Computed values

PBE run on Pb6S5Se (P-3m1), (0001) in-plane biaxial strain of +4.5%, no out-of-plane cell relaxation finished: CBM effective mass = 0.17 m0
GFN1-xTB (tight binding) run on ordered AlP0.5As0.5 (Cm), uniaxially strained by +1% along [100] finished: cell volume per atom = 21.6 Å³ per atom
PBEsol run on GeSc2Se2Te2 (I-4m2) finished: density ρ = 5.337 g/cm^3, nearest-neighbor distance averaged over all atoms = 2.771 Å, lattice parameter a = 5.598 Å, c-axis lattice parameter = 11.43 Å, mean distance between the scandium site and the 6 closest atoms = 2.792 Å
HSE06@PBE run on gallium selenide GaSe, two-dimensional structure, -1% uniaxial strain along the shortest lattice vector finished: theoretical band gap = 2.68 eV
SevenNet-0 (machine-learned potential) run on cobalt nickel silicide CoNiSi4 (P4/mmm), ε_biax = -4.5% in the (001) plane finished: lowest zone-centre optic mode frequency (negative when imaginary) = 127.0 cm⁻¹
HSE06 run on ordered Sn0.2Si0.8C (R3m), ε_biax = -1.5% in the (0001) plane finished: theoretical band gap = 1.33 eV
WC run on Mo2ReS5Se, sheet, +2% uniaxial strain along a shortest lattice vector, other dimensions held (remark: doubtful) finished: vacuum work function = 4.42 eV
r²SCAN run on Gd3AlC (Pm-3m), +0.5% biaxial strain in the (001) plane finished: near-Fermi-level density of states (DOS, window half-width ≈ 0.2 eV) = 0.405 states/eV per atom, spin polarization near the Fermi level = -19.58 %, maximum local spin moment = 6.829 μB